1. Hf₂V intermetallic (P4/nmm, no. 129): rVV10 mean density of states in a window of roughly ±0.4 eV centred on EF 1.293 states/eV per atom
2. Sc₆Bi₃TeSe₂ (C2/m, no. 12): r2SCAN mean density of states in a window of roughly ±0.4 eV centred on EF 0.525 states/eV per atom